Simulation summary

The removal of one surface atom as NH3(g) on a-Si3N4 with mixed NH2/NH termination (restructured, HCl uptake of 6.9 molecules nm⁻²) (lateral cell area of 1.16 nm²) was studied in r²SCAN+rVV10 (remark: not checked against measurements; a rebuilt layer, which a real surface needn't reach; an upper bound; one patch of a glass that a learned potential made), where its lowest removal energy found among the sites, with any ligands supplied by the surface equals 1.36 eV.
O_i defect in amorphous In-Ga-Zn oxide, cation ratio In:Ga:Zn = 5:1:6 (site relaxing to an O–O peroxide dimer in the 0 charge state, with neighbors Ga at 1.88 Å and Zn at 1.98 Å on one end, two Zn at 1.98 and 2.01 Å on the other) was studied in DFT-r2SCAN (remark: a learned potential made the glass; not checked against measurements, and a related check on crystals missed; a single hole may be bound too weakly; one site in one model; includes a lasting rearrangement of the glass), where its effective correlation energy U_eff equals -0.38 eV.
Within RPBE ΔSCF on r²SCAN+rVV10 geometries, a surface Ru atom (bonded to 6 Al and 4 Ru, and to C of the adsorbate; 0.1 Å above the adsorbate-free surface's top heavy atom) beside intact adsorbed CO on bare, unpassivated (110) RuAl (adsorption density 1.00 nm⁻²) (remark: its lab check passed, but had no case like this; its calibration, in a metal, may not carry over) is found to have a Ru 3d5/2 BE (vs. EF, one-point calibration to experiment) of 279.25 eV.
Within r²SCAN+rVV10, dichlorobis(cyclopentadienyl)hafnium adsorbed on a full inhibitor layer of bis(dimethylamino)dimethylsilane (bound by SiMe2(NMe2)2 + H* → SiC4H12N* + C2H7N; 2.1 per nm²), less one molecule per cell, on a-SiO2 with a surface OH coverage of 4.1 per nm² (lateral cell area: 1.45 nm²) (remark: not checked against measurements; one patch of a glass that a learned potential made; the reference layer relaxed to a lower form; the slab has a lower form) is found to have a molecular ΔE_ads (negative for binding) of -0.87 eV.
Within HISS, Cl_i defect in amorphous In-Ga-Zn oxide, cation ratio In:Ga:Zn = 2:1:2 (electron chemical potential at the CBM, ½Cl2 as the reservoir) (remark: a learned potential made the glass; not checked against measurements) is found to have a formation energy spread (1σ) over sites at charge -1 of 0.44 eV.
Within DFT-r2SCAN, layered hexagonal (held flat) AlN with B on 4.17% of the cation sites (clamped to the wurtzite phase's (0001) plane at -1% biaxial strain, one quasi-random Al46B2N48 cell) (remark: the same calculation in HSE06 missed its lab check) is found to have a calculated VBM–CBM gap (counting any defect levels) of 4.24 eV.
the fcc Rh(111) / 7 atomic planes of Ta-terminated WC-type TaN(0001) / fcc Rh(111) junction (films in order from the bottom, supercell of 16/13/16 surface cells, strained ≤ 1% to match, close-packed rows of each film at 14° then 14° to those of the film below, lower and upper leads as twin variants) was studied in PBEsol + Landauer transport (remark: the same calculation in r2SCAN missed its lab check on sharp joins of pure metals; an idealized interface; tunneling, so only an order of magnitude), where its RA equals 45.1 fΩ m², its mean probability of electron backscattering at the interface equals 99.0 % and its Landauer conductance divided by cross-sectional area equals 0.02194 ×10¹⁵ S/m².
lead niobium sulfide (PbNbS2) (P63/mmc) (geometry optimized at the r²SCAN level) was studied in r²SCAN + spin-orbit coupling + Boltzmann transport with a constant relaxation time (remark: the same calculation in r2SCAN missed its lab check on Hall coefficients for a constant mean free path; so anisotropic that a polycrystal's value can lie far from the mean), where its normal Hall coefficient at 295 K (low field along a, negative for n-type conduction) equals 2.53 ×10⁻¹⁰ m³/C, its RH (ordinary, B → 0, B ∥ c, T = 295 K, negative if electron-like) equals 1.20 ×10⁻¹⁰ m³/C and its ordinary ⟨RH⟩ (295 K, B → 0, orientation average) equals 2.09 ×10⁻¹⁰ m³/C.
the reaction CH* → C* + H* on Al-terminated Al3Ti(110) was studied in harmonic transition-state theory on rev-vdW-DF2 (remark: this method missed its lab check on barriers), where its log10 of the rate constant of the forward reaction in s⁻¹ at 200 °C equals 1.5, its log10 of the rate constant of the forward reaction in s⁻¹ at 300 °C equals 3.6, its log10 of the rate constant of the forward reaction in s⁻¹ at 400 °C equals 5.0 and its base-10 logarithm of the per-site reverse rate constant in s⁻¹ at 300 °C and unit coverages equals 9.7.
the conversion of adsorbed Mo(NH)Cl3 to adsorbed Mo(HCl)NCl2 on Mo/N-terminated β-Mo2N(001) was studied in harmonic transition-state theory on optB88-vdW//rev-vdW-DF2 (remark: the same calculation in rev-vdW-DF2 missed its lab check on barriers; a bond is so stretched that an adsorbate may be little more than its pieces; no saddle was found on the path), where its log10 of the reverse rate coefficient in s⁻¹ at 300 °C equals 12.6.
Within HSE06 + Boltzmann transport with a constant mean free path, intermetallic Zr3Pd4 (R-3) (geometry optimized at the r²SCAN level) (remark: the same calculation in r2SCAN missed its lab check; a component's sign depends on the scattering that is assumed) is found to have a normal Hall coefficient at 295 K (low field along a, negative for n-type conduction) of 4.62 ×10⁻¹⁰ m³/C, a RH (ordinary, B → 0, B ∥ c, T = 295 K, negative if electron-like) of 3.41 ×10⁻¹⁰ m³/C and an ordinary ⟨RH⟩ (295 K, B → 0, orientation average) of 4.22 ×10⁻¹⁰ m³/C.
the O-transfer step from adsorbed HCO to the Ni(111) surface, HCO* → CH* + O* was studied in rev-vdW-DF2 (remark: this method missed its lab check), where its transition-state energy relative to the adsorbed reactant equals 0.95 eV.
Within TASK on r²SCAN geometries, Si3Ge (P-4m2) with B on 3.12% of the Ge sites (3.8×10²⁰ cm⁻³) (ordered alloy, periodic array of neutral dopants, at the undoped r2SCAN lattice, no spin-orbit coupling) (remark: not checked against measurements) is found to have an energy of the conduction valley at 0.33 of the way from Γ to Z relative to the band edge (undoped host) of 0.254 eV and a change on doping in the energy of the conduction valley at 0.33 of the way from Γ to Z relative to the band edge of -0.013 eV.
An O atom (bonded to 1 In, 1 Ga and 1 Zn; 2.71 Å from the defect) at interstitial H (charge -1; as H on metal; nearest metals In at 1.8 Å, In at 2.0 Å, Ga at 3.0 Å, Ga at 3.0 Å and In at 3.1 Å) in amorphous InGaZnO4 was studied in LAK on r²SCAN geometries (remark: such values missed their lab check; a learned potential made the glass; usually not the lowest form at this charge; includes a lasting rearrangement of the glass; the sign means little, as η is near 1), where its ¹⁷O C_Q equals 4.31 MHz.
the gas-phase dissociative electron attachment e⁻ + GeMe2 → GeMe⁻ + CH3 was studied in ωB97M-V//ωB97X-D3(BJ) (remark: not checked against measurements; a structure keeps a stray imaginary mode), where its thermochemical threshold at 0 K equals 2.02 eV.
H in an interstitial position (H_i) in α-Ge was studied in DD-RSH-CAM (remark: this method missed its lab check), where its highest stable defect charge state equals 1 e and its lowest thermodynamically stable charge state equals -1 e.
A Cl atom (in Cl4Ta; bonded to Ta, and to Ti of the surface; Cl-Ta 2.53 Å, Cl-surface Ti 2.90 Å) of reacted TaCl5 (split into Cl4Ta (on Si and Ti) and Cl (on Ti)) on bare C54-TiSi2(001) (coverage 0.64 per nm²) was studied in r²SCAN ΔSCF on r²SCAN+rVV10 geometries (remark: its lab check passed, but had no case like this; the thin slab distorts; the surface is metastable, as it has a lower form; other products may be lower), where its Cl 2p3/2 BE (vs. EF, one-point calibration to experiment) equals 198.83 eV.
Within transition-state theory on r²SCAN+rVV10, the reaction O-H* + HfCp(NMe2)3 → O-Hf(C5H5)(NMe2)2* + HNMe2 (HfCp(NMe2)3 = (cyclopentadienyl)tris(dimethylamido)hafnium) at a full inhibitor layer of isopropanol (bound by iPrOH + OH* → C3H7O* + H2O; 5.0 per nm²), less one molecule per cell, on a-HfO2 with a surface OH coverage of 6.7 per nm² (10 Pa gas pressure, 1.19 nm² cell) (remark: not checked against measurements; from a constrained structure, not a true saddle; one patch of a glass that a learned potential made; the final products' energy is unknown; with estimated vibrations) is found to have a base-10 logarithm of the per-site net rate in s⁻¹ at 150 °C, assuming no competing reactions of -49.9, a base-10 logarithm of the per-site net rate in s⁻¹ at 250 °C, assuming no competing reactions of -41.7 and a base-10 logarithm of the per-site net rate in s⁻¹ at 350 °C, assuming no competing reactions of -36.2.
Within DFT-r2SCAN, Sc-site Mn at the [001] symmetric tilt Σ5 (310) boundary in the L1₂ intermetallic Al3Sc (solute replacing Sc at 0.4 Å from the GB plane, coverage of 1 atom per 1.06 nm²) (remark: not checked against measurements) is found to have a segregation energy relative to a substitutional site in bulk Al3Sc (negative = favorable segregation) of -0.27 eV.
Within ωB97M-V//ωB97X-D3(BJ), F-atom loss on electron ionization of gaseous CF3CF2CH3 (products: CH3CFCF3⁺ + F + 2 e⁻) (parent molecule: 1,1,1,2,2-pentafluoropropane) is found to have a thermochemical threshold at 0 K of 13.53 eV.
an isolated pair of neutral C and Se atoms (lowest electronic state found) was studied in scalar-relativistic r²SCAN, where its energy of the HOMO with the atoms 0.125 Å apart equals -3.03 eV, its energy of the HOMO with the atoms 0.15 Å apart equals -2.97 eV, its energy of the HOMO with the atoms 0.2 Å apart equals -2.23 eV, its energy of the HOMO with the atoms 0.25 Å apart equals -2.61 eV, its energy of the HOMO with the atoms 0.3 Å apart equals -2.66 eV and its energy of the HOMO with the atoms 0.35 Å apart equals -2.69 eV.
Zn on Al's site in wurtzite AlN (P63mc) (in its lowest form at each charge) was studied in DD-r²SCAN (remark: not checked against measurements), where its P_min (q = +1, EF at VBM), lowest principal value of the elastic dipole tensor Pij (P > 0 for expansion) equals 1.2 eV, its intermediate principal value of the force dipole tensor (elastic dipole, positive for dilation of the crystal) in the +1 charge state, EF at the valence band top equals 7.2 eV and its maximum eigenvalue of the elastic dipole tensor Pij for q = +1 and EF = E_VBM (positive = expansive) equals 10.8 eV.
A Zn atom (neighbours O at 1.92, 1.95, 1.96 and 2.03 Å; nearest metal Zn at 2.87 Å; 4.13 Å from the defect) at an O vacancy (charge +1; the missing O was bonded to 1 In and 2 Zn; nearest metals Zn at 1.5 Å, In at 2.0 Å, Zn at 2.6 Å, Zn at 3.3 Å and Zn at 3.4 Å) in amorphous In-Ga-Zn-O (In:Ga:Zn = 2:1:3) was studied in DFT-r2SCAN (remark: not checked against measurements; a learned potential made the glass; it may ionize in a larger cell; the isotropic part lacks core polarization; this form is never the stable one in HSE06), where its isotropic part of the ⁶⁷Zn hyperfine interaction equals 28.9 MHz, its smallest-magnitude principal value of the ⁶⁷Zn hyperfine tensor equals 26.7 MHz, its zinc-67 principal hyperfine parameter A of intermediate magnitude equals 27.8 MHz and its largest-magnitude principal component of the zinc-67 hyperfine interaction equals 32.2 MHz.
The reaction GeH2(g) → GeH2* (addition to dangling bonds; the Ge atom bridges the two sites) at the two atoms of one dimer (bare Si and bare Si) on otherwise Cl-covered Si(001)-2×1 (2.36 nm² cell) was studied in RPBE//r²SCAN+rVV10 (remark: not checked against measurements), where its product energy relative to the isolated reactants equals -2.43 eV.
Ru(CH3C(CH)C(CH2)CH3)(CO)3(a) → Ru(CO)3(a) + CH3C(CH)C(CH2)CH3(a) on ruthenium (10-11) was studied in harmonic transition-state theory on rev-vdW-DF2 (remark: this method missed its lab check on barriers), where its log10 of the rate constant of the forward reaction in s⁻¹ at 200 °C equals 9.6, its log10 of the rate constant of the forward reaction in s⁻¹ at 300 °C equals 9.9 and its log10 of the rate constant of the forward reaction in s⁻¹ at 400 °C equals 10.2.
A Sn–vacancy defect pair (Sn_Ga–Va_Ga) in hexagonal GaN (spin state with total moment 2 μB for defect charge 0 and 1 μB for defect charge -1) was studied in DD-r²SCAN, where its generalised configuration coordinate offset ΔQ between the 0 and -1 charge states equals 1.73 amu^½ Å and its largest atomic displacement between the 0 and -1 charge states equals 0.11 angstrom.
the F_O defect in a-Ga-Zn-O (Ga/Zn = 1/5) (on a host O site, original nearest neighbours Zn (1.88 Å), Zn (1.90 Å) and Ga (1.98 Å)) was studied in DFT-r2SCAN (remark: a learned potential made the glass; not checked against measurements; one site in one model; in a larger cell the conduction band may take its electrons), where its (+1/−1) thermodynamic transition level below the conduction band edge equals -1.07 eV.
Within DFT-HSE06, polar orthorhombic (Pca21) Hf0.5Zr0.5O2 with Sn on 6.25% of the cation sites (stress-free, one quasi-random Hf15Zr15Sn2O64 cell, single domain, axis 1 the long one and 3 along the polarization as counted from fluorite) (remark: not checked against measurements) is found to have a piezoelectric tensor element e33 of -1.83 C/m2, a piezoelectric tensor element e31 of -2.86 C/m2, a piezoelectric tensor element e32 of -1.90 C/m2, a piezoelectric tensor element e15 of -0.47 C/m2 and a piezoelectric tensor element e24 of 0.48 C/m2.
Within DFT-r2SCAN, an O atom (bonded to 1 Ga and 2 Zn; 3.45 Å from the defect) at an O vacancy holding one H (charge +1; as H on metal; the missing O was bonded to 1 In, 1 Ga and 2 Zn; nearest metals Zn at 2.0 Å, Zn at 2.0 Å, In at 2.2 Å, Ga at 2.5 Å and Zn at 3.4 Å) in amorphous In-Ga-Zn-O (In:Ga:Zn = 1:1:2) (remark: not checked against measurements; a learned potential made the glass; without the cell's charged background, about 0.2 eV higher per unit of positive charge; with the core hole its sign may differ) is found to have an initial-state O 1s core-level shift (CLS) from the mean O binding energy in the defect-free film of -0.20 eV and an O 1s BE shift (initial state only, same atom, defective minus pristine) of 0.04 eV.
Within optB88-vdW//r²SCAN+rVV10, the reaction N-H* + Ge2H6 → N-GeH3* + GeH4 on amorphous Si2N2O (1.7 NH2/nm², 3.4 OH/nm², 3.4 NH/nm²) (lateral cell area: 1.18 nm²) (remark: not checked against measurements; its edge-sharing tetrahedra may be unusually reactive; one patch of a glass that a learned potential made; the slab has a lower form) is found to have a ΔE_rxn (separated reactants → adsorbed products) of -0.25 eV, a ΔEr for non-interacting reactants going to non-interacting products of 0.13 eV and a gaseous product desorption energy of 0.38 eV.
Within rev-vdW-DF2 on r²SCAN+rVV10 geometries, the reaction Si-O + NH3 → Si-NH2 + H-O of one molecule with one Si-O bond in amorphous phase of Si4O5N2 (breaking one 1.67 Å bond picked so that both TS and product lie low in energy, where the target Si bonds to 3 O and 1 N and the outgoing O has 2 bonds to Si meeting at 91°) (remark: barely checked against measurements; a learned potential made the glass; other bonds change too; probably about 0.2 eV too low, to judge by coupled cluster on molecules; the highest of 2 saddles; the molecule is no longer intact at the start) is found to have a barrier height from the molecule's lowest-energy configuration adjacent to the bond of 0.88 eV.
the aqueous cleavage of the Hf-O bond of Hf(OH)3-OAl(OH)2(H2O) (a cluster model of doped or mixed HfO2) by HF2⁻ (3 further explicit waters, etchant at 1 mol/L, a path on which the metal first binds the new group) was studied in LC-ωPBE-D3(BJ)/SMD//B3LYP-D4 (remark: this method missed its lab check; the change with temperature is unreliable; the metal has fewer neighbors than in many solids, so may react far more easily than its film; the metal may hold too few waters; ωB97M-V's barriers on metals are below measured ones; forms with a further bridge, which can be much lower, were left out), where its log10 k (Eyring, per bond, k in s⁻¹, 80 °C, 1 M etchant) equals 4.1.